Calculations on C at the coincidence interface of Ir(111) with Ta-terminated WC-type TaN(0001) (one solute atom per 1.02 nm², matched at 16:13 surface cells, rotated by 13.9°, TaN strained by 2.7% and 2.7%) with RPBE (remark: the same calculation in r2SCAN missed its lab check; an idealized interface, with no sites tried inside the TaN; the conductor would break within itself first) yield a change in ideal work of separation per segregant atom, Rice-Wang thermodynamic model, segregant on the Ir fracture surface (negative if embrittling) of -0.23 eV.
With PBEsol, we obtain for P substituting for Sc at the Σ5 (310)[001] symmetric tilt grain boundary in L12 Al3Sc (one solute atom per 1.06 nm²) (remark: not checked against measurements) a ΔW_sep per solute atom (Rice-Wang), as-cleaved solute site, negative for embrittlement of -0.19 eV.
With PBEsol, we obtain for P substituting for Co at the coincidence interface of Si-terminated CoSi2(111) with β-Si3N4(0001) (solute coverage 1 atom per 0.49 nm², 4:1 coincidence cell, 0° rotation, Si₃N₄ strained -1.2% and -1.2%) (remark: the same calculation in r2SCAN missed its lab check; an idealized interface, with no sites tried inside the Si3N4; the fracture surfaces are metastable) a Rice-Wang change in cleavage work per impurity atom (negative when embrittling), impurity left on the CoSi₂ side of the cleaved interface of -0.37 eV.
With RPBE, we obtain for Cu substituting for Al at the coincidence interface of Al3Sc(111) with Ta-terminated WC-type TaN(0001) (one solute atom per 0.87 nm², matched at 1:4 surface cells, rotated by 0°, TaN strained by -1.6% and -1.6%) (remark: the same calculation in r2SCAN missed its lab check; an idealized interface, with no sites tried inside the TaN; the conductor would break within itself first) a Rice-Wang change in cleavage work per impurity atom (negative when embrittling), impurity left on the Al₃Sc side of the cleaved interface of 0.18 eV.